Simulation summary

compound	space group	observed	theory	result
tetragonal strontium barium oxide (SrBaO₂)	I4₁/amd	-	SOGGA11	cell volume per atom 20.0 Å³/atom
tetragonal zirconium oxide (ZrO₂)	P4₂/nmc	a = 5.11 Å (tetragonal, face-centred fluorite-type cell), density = 6.1 g/cm³ (tetragonal)	r2SCAN	a-axis lattice constant 3.603 Å; unit-cell parameter c 5.226 Å; crystallographic density Dx 6.032 g/cm³; average nearest-neighbour interatomic distance 2.077 Å; shortest interatomic distance involving Zr 2.077 Å